thermal atomic layer deposition of Ru on Ru(0001) from Ru(tmm)(CO)3 and HCOOH, with the metal precursor dosed first, doses: 10 Pa for 2 s then 100 Pa for 10 s, with 5 s purges, tmm: trimethylenemethane
functional: a mean-field microkinetic model on optB88-vdW//rev-vdW-DF2 (worse than guessing on published processes)
remark: this model missed its lab check; the model has no sink for the precursor's carbon, so any that stays limits growth; self-limited growth, with solid C favoured
net areal density of Ru atoms added per cycle at 300 °C: 2.3 atoms/nm²